Calculated properties

Compound  Case  Method  Remark  IP [eV]
Ge₂SSe  free-standing 2D crystal  GGA-PBEsol  -  4.39
Cl₂Pb  free-standing 2D crystal  HSE06@PBE  -  7.90
Bi₂MnS₄  free-standing 2D crystal  GGA-PBEsol  -  5.51
PtTe2  sheet  GGA-PBE  -  4.80
SSeSn₂  free-standing 2D crystal  GGA-PBE  -  4.23
InSbSe₂Te  free-standing 2D crystal, with the lattice vectors of BiSbSe₂Te  DFT-LDA  doubtful  5.61
GeTe  sheet  GGA-PBEsol  -  4.06
O₄SSn  free-standing 2D crystal, -1% in-plane biaxial strain  GGA-PBE  -  8.04